Simulation summary

* Fe3CoAl4 (space group P4/mmm), In incorporated on the Al sublattice (InAl) (next to 4 Co and 4 Fe), on 1 of 16 sublattice sites: BEEF-vdW density of states within about 0.4 eV of the Fermi level 0.931 states/eV per atom, spin polarisation near the Fermi level -54.85 %, net spin moment of the cell 7.357 μB, largest spin moment on one atom 0.729 μB
* Au14CuGe (space group Amm2): r2SCAN+SOC density of states within about 0.4 eV of the Fermi level 0.317 states/eV per atom
* TlCdSb (space group Pnma): rMS-RPBEl density of states within about 0.4 eV of the Fermi level 0.151 states/eV per atom
* CoNi2Sn4 (space group R-3m): PBEsol density of states within about 0.4 eV of the Fermi level 0.557 states/eV per atom, shear modulus (Hill average) 52.98 GPa, Young's modulus (Hill average) 137.8 GPa, elastic constant C11 173.7 GPa, elastic constant C12 95.56 GPa, elastic constant C13 81.87 GPa
* NbWCr2 (space group P4/mmm), Hf incorporated on the W sublattice (HfW), on 1 of 8 sublattice sites: HSE03 density of states within about 0.4 eV of the Fermi level 0.628 states/eV per atom
* Zr3Nb2MoN6 (space group P-6m2), vanadium incorporated on the Nb sublattice, on 1 of 8 sublattice sites: BEEF-vdW density of states within about 0.4 eV of the Fermi level 0.467 states/eV per atom
* ScTaAl4 (space group F-43m), Hf incorporated on the Sc sublattice (HfSc), on 1 of 4 sublattice sites: MS1 density of states within about 0.4 eV of the Fermi level 0.320 states/eV per atom
* Sr2ZrTaO6 (space group P-1), In incorporated on the Ta sublattice (InTa), on 1 of 4 sublattice sites: LDA density of states within about 0.4 eV of the Fermi level 0.142 states/eV per atom
* ditantalum silicide (space group I4/mcm), Ag incorporated on the Si sublattice (AgSi), on 1 of 8 sublattice sites: r2SCAN-L density of states within about 0.4 eV of the Fermi level 0.595 states/eV per atom
* RuO2 (space group P42/mnm): r²SCAN density of states within about 0.4 eV of the Fermi level 0.607 states/eV per atom
* AgCu4AuSn2 (space group Amm2): r²SCAN density of states within about 0.4 eV of the Fermi level 0.253 states/eV per atom
* Zr6C3N2 (space group C2/m), neutral vacant C site (VC) (site 1 of 2), calculated in a cell of 33 atoms: HSE06 density of states within about 0.4 eV of the Fermi level 0.304 states/eV per atom
* SrAg4In8 (space group C2/m), neutral native In interstitial (In_i), calculated in a cell of 26 atoms: r²SCAN density of states within about 0.4 eV of the Fermi level 0.328 states/eV per atom
* ScRuCo2C (space group P4/mmm): LAK density of states within about 0.4 eV of the Fermi level 0.374 states/eV per atom, spin polarisation near the Fermi level 6.48 %, largest spin moment on one atom 1.361 μB
* ZrV4Mo (space group F-43m): LDA density of states within about 0.4 eV of the Fermi level 1.331 states/eV per atom
* TaNb2W4Mo (space group Pmmm): LDA density of states within about 0.4 eV of the Fermi level 0.534 states/eV per atom
* Ti2Pt9Zn (space group P4/mmm): HSE06 density of states within about 0.4 eV of the Fermi level 0.421 states/eV per atom
* chromium gallium carbide MAX phase, Hg incorporated on the Ga sublattice (HgGa), on 1 of 8 sublattice sites: r²SCAN (remark: doubtful) density of states within about 0.4 eV of the Fermi level 0.607 states/eV per atom, spin polarisation near the Fermi level 36.57 %, net spin moment of the cell 21.4 μB
* In4N2PAs (space group P3m1), Te incorporated on the P sublattice (TeP), on 1 of 4 sublattice sites: PBEsol density of states within about 0.4 eV of the Fermi level 0.126 states/eV per atom
* La3IrIn3Sn2 (space group P31m): HISS density of states within about 0.4 eV of the Fermi level 0.245 states/eV per atom
* La10Ge3As3 (space group P31m), neutral interstitial H (H_i), calculated in a cell of 48 atoms: v2-sregTM density of states within about 0.4 eV of the Fermi level 0.929 states/eV per atom
* Ga6N2PAs3 (space group P1), neutral O interstitial, 24-atom cell: r²SCAN density of states within about 0.4 eV of the Fermi level 0.051 states/eV per atom
* W2As3 (space group C2/m), Li incorporated on the W sublattice (LiW) (6-fold site), on 1 of 12 sublattice sites: HSE06 density of states within about 0.4 eV of the Fermi level 0.260 states/eV per atom
* Sr2CoAuN (space group P4/mmm): PBEsol density of states within about 0.4 eV of the Fermi level 0.437 states/eV per atom